Simulation summary

We ran DFT (r2SCAN) on tetragonal Mn2Tl3As2 [I4/mmm] and found that its maximum on-site magnetic moment is 3.90 μ_B, its net magnetization is 0.00 T, its absolute spin polarisation at the Fermi level is 0.00 % and its energy of the lowest non-ferromagnetic order relative to the ferromagnetic state is -380 meV per magnetic atom.
We ran r²SCAN+U on rhombohedral Ni7(TeO3)6Cl2 [R-3] and found that its degree of spin polarisation of a current flowing in the best direction is 0.00 %, its largest altermagnetic splitting between spin-up and spin-down bands is 0.00 eV and its average altermagnetic (AM) splitting of opposite-spin bands is 0.000 eV.
When NaFe4In2SbO12 [Pmna] is calculated with r²SCAN+U, the shear modulus G is 71 GPa and the Young modulus is 187 GPa.
When rhombohedral ordered CaTe0.2S0.8 [R-3m] is calculated with hybrid DFT (HSE06), the calculated minimum vertical gap between the valence and conduction bands is 2.78 eV.
We ran DFT (r2SCAN) on monoclinic Ru2Cu4Si [Cm] and found that its V/N is 12.1 Å³ per atom.
We ran DFT (r2SCAN) on MnFe3 [Pm-3m] and found that its E_f is 0.11 eV per atom.
When the (20-1) surface of Ca6Pt5RhF24 [P-1] is calculated with DFT (r2SCAN), the E_vac − E_F is 5.18 eV.
When Bi2Sc4Se9 [C2/m] is calculated with r²SCAN+rVV10, the V/N is 26.4 Å³ per atom.
We ran hybrid DFT (HSE06) on orthorhombic YMn2CmO3Se2 [C222] and found that its calculated energy gap is 2.89 eV.
We ran DFT (r2SCAN) on orthorhombic FeAl2Ge [Pmma] and found that its magnetic moment is 0.00 μB/atom.
We ran DFT (r2SCAN) on orthorhombic TiIr2O6 [Pbcn] and found that its E_f is -1.64 eV per atom.
When trigonal indium sulfide (In2S3) [P-3m1] (non-spin-polarized) is calculated with r²SCAN+rVV10, the E_f is -0.73 eV per atom. When In2S3 (I41/amd) is measured, the formation enthalpy is -355.8 kJ/mol (298 K).